Simulation summary

formula; space group; case; method; remark; result
BiRuSe; P21/c; Cl on Se's site, in the growth that favours it most; r2SCAN with HSE06 band edges; further charges may be stable; "formation energy E_f of the defect with charge +1 for a Fermi level at the top of the valence band 0.89 eV; formation energy E_f of the defect with charge 0 for a Fermi level at the top of the valence band 1.83 eV"
ordered Mg0.25Cd0.5Zn0.25Se; I-4, no. 82; Ni_Mg, optimal growth conditions for forming the defect; r2SCAN+rVV10 with HSE06 band edges; -; "formation energy E_f of the defect with charge +2 for a Fermi level at the top of the valence band 0.80 eV; formation energy E_f of the defect with charge +1 for a Fermi level at the top of the valence band 0.11 eV; formation energy E_f of the defect with charge 0 for a Fermi level at the top of the valence band 0.54 eV; formation energy E_f of the defect with charge -1 for a Fermi level at the top of the valence band 2.57 eV; formation energy E_f of the defect with charge -2 for a Fermi level at the top of the valence band 5.79 eV"
Ag2InBS4; I-4, no. 82; V_Ag, 2c site (0, 0.5, 0.25), most favorable growth conditions for this defect; r2SCAN with HSE06 band edges; -; "formation energy E_f of the defect with charge 0 for a Fermi level at the top of the valence band 1.06 eV; formation energy E_f of the defect with charge -1 for a Fermi level at the top of the valence band 1.17 eV"
K2AgSb3O9; Pn-3; Ag on K's site, in the growth that favours it most; r2SCAN with HSE06 band edges; -; formation energy E_f of the defect with charge 0 for a Fermi level at the top of the valence band 0.28 eV
TiSi2O6; C2/c, no. 15; Si_Ti, optimal growth conditions for forming the defect; r2SCAN with HSE06 band edges; -; "formation energy E_f of the defect with charge +2 for a Fermi level at the top of the valence band 0.99 eV; formation energy E_f of the defect with charge +1 for a Fermi level at the top of the valence band 0.20 eV; formation energy E_f of the defect with charge 0 for a Fermi level at the top of the valence band 1.37 eV"
Mg3ZrTi2N6; C2/m; N vacancy, site 8j at 0.25 0.17 0.27, in the growth that favours it most; r2SCAN with HSE06 band edges; "further charges may be stable; By its imaginary polar vibration the perfect crystal would distort at 0 K, and these numbers are for the undistorted form"; "formation energy E_f of the defect with charge +3 for a Fermi level at the top of the valence band -3.00 eV; formation energy E_f of the defect with charge +2 for a Fermi level at the top of the valence band -2.05 eV; formation energy E_f of the defect with charge +1 for a Fermi level at the top of the valence band -0.60 eV; formation energy E_f of the defect with charge 0 for a Fermi level at the top of the valence band 0.91 eV"
Ag2CdGeTe2Se2; C2, no. 5; Al_Ge, optimal growth conditions for forming the defect; r2SCAN+rVV10 with HSE06 band edges; -; "formation energy E_f of the defect with charge 0 for a Fermi level at the top of the valence band 1.00 eV; formation energy E_f of the defect with charge -1 for a Fermi level at the top of the valence band 1.06 eV"
Sr3AlP3; Cmce, no. 64; V_Sr, at (0, 0.17, 0.15), Wyckoff 8f, defect E_form minimized over allowed chemical potentials; r2SCAN+rVV10 with HSE06 band edges; -; "formation energy E_f of the defect with charge -1 for a Fermi level at the top of the valence band 3.37 eV; formation energy E_f of the defect with charge -2 for a Fermi level at the top of the valence band 4.07 eV"